According to r2SCAN, Pd6Al5 [Immm] has a V/N of 14.8 Å³ per atom.
According to r2SCAN+rVV10, Cs(NH3)OH [C2/m] has a NN O–H separation of 0.97 Å, a NN N–H separation of 1.03 Å and a NN Cs–O separation of 2.98 Å.
According to r2SCAN, La2HfN2Te2 [I4/mmm] has an effective mass of electrons in the (001) plane of 0.24 m_e.
According to r2SCAN+U, Mg2FeO3 [Cm] has an incompressibility of 170 GPa.
At the r2SCAN level, VPt4Zn3 [P4/mmm] shows an elastic stiffness constant C11 of 348 GPa, an elastic stiffness constant C12 of 92.3 GPa, an elastic stiffness constant C13 of 165 GPa, an elastic stiffness constant C33 of 262 GPa, an elastic stiffness constant C44 of 95.2 GPa and an elastic stiffness constant C66 of 64.8 GPa.
At the r2SCAN level, Ba₃Mg₇Al₂ [R3̄m, #166] shows a worst-axis resistivity scaling figure of merit ρ_0 × λ of 26.8 ×10⁻¹⁶ Ω m².
At the r2SCAN level, CsCl-type GdRh shows a shear modulus of 32.8 GPa, a Young's modulus E of 89.5 GPa, a Poisson's ratio (μ) of 0.36, a D_calc of 10.5 g/cm³, a bulk modulus B of 109 GPa and a universal anisotropic index of 0.02.
At the r2SCAN+rVV10 level, Tm₂(C₂O₄)₃·6H₂O [P1̄, #2] shows a m_e* at 6° from [11̄0] of 3.8 m_e, a m_e* at 10° from [110] of 7.2 m_e and a m_e* at 3° from the ab-plane normal of 22 m_e.